Calculated properties

Compound & Space group & Case & Method & Remark & Result \\
\hline
K$_{2}$AcYSe$_{4}$ & P2/m & - & MACE-MPA-0 (machine-learned potential) & without LO-TO splitting & highest Γ-point phonon frequency 175 cm-1 \\
SrLa$_{2}$Hg$_{3}$ & P4/mmm & - & r²SCAN+D3(BJ) & - & ΔE$_{f}$ -0.60 eV per atom \\
Ba2AsCl & R-3m & on the lattice of Ba2PCl & LDA & - & lowest ω$_{opt}$(Γ) (< 0 if imaginary) 81.13 cm-1 \\
Ca2RhNiZn & Imm2 & - & PET-OMat-S (machine-learned potential) & - & ΔE$_{f}$ -0.38 eV per atom \\
PtSi$_{4}$C$_{4}$Sn & P3m1 & (11-20) biaxial strain, ε = +1.5% & TM & - & volume per atom 12.8 Å³/atom \\
ordered AlP$_{0.8}$As$_{0.2}$ & R3m & - & PBEsol & - & electron effective mass 0.32 m₀ \\
MgLa$_{2}$Y & P4mm & (001) biaxial strain, ε = +1.6% & HSE06 & - & density of states N(E) averaged over approximately E$_{F}$ ± 0.2 eV 1.026 states/eV per atom; Fermi-surface average of v$_{F}$ 2.987 10⁵ m/s; strain energy per atom 1.973 meV/atom; ⟨σ$_{∥}$⟩ (tension positive) 0.665 GPa \\
W$_{4}$Rh & I4/mmm & - & BEEF-vdW & - & volume per atom 16.0 Å³/atom \\